DFT results

Crystal; Space group; Case; Theory; Result
La₄Th; I4/m, #87; -; r²SCAN+rVV10; volume 34.5 Å^3/atom
MgAu₂SnS₄; I4̄2m, #121; -; PBE with spin-orbit coupling; E_inv (PBE, < 0 if inverted) -0.46 eV
SnTaN3; Cc; -; r²SCAN; heat of formation -0.35 eV atom⁻¹
Li₂MgIrGe; R3m, #160; -; PBE; "crystal density 6.69 g/cc; energy above the convex hull of competing phases -6 meV per atom; cohesive energy E_c 3.56 eV atom⁻¹; density of states at the Fermi level 0.21 per eV per atom"
Cs₁₁Hg₄Te₄F₁₁; R3m, #160; -; rev-vdW-DF2; volume 29.9 Å^3/atom
CaMn₂Sb₂; P3̄m1, #164; -; HSE06; calculated smallest direct band-gap energy E_g,dir 1.95 eV
K₃Sr₂As₃; I4̄2m, #121; temperature: 300; Boltzmann equation in PET-MAD, on a structure that the potential relaxed and DFT didn't; "ratio of coherences' conductivity κ_C to total lattice thermal conductivity at 300 K (Boltzmann equation, machine-learned force field) 28 %; fraction of the scattering of heat-carrying phonons arising from four-phonon (4ph) processes at 300 K in a Boltzmann transport calculation with a machine learning interatomic potential (MLIP) 17 %; phonon mean free path at which the normalized cumulative κ_L reaches 0.5 (BTE with an MLFF, T = 300 K) 6.9 nm"
BaSr; Pm3̄m, #221; -; isotropic Eliashberg theory in PBEsol; superconducting transition temperature from isotropic Eliashberg theory 0.0 K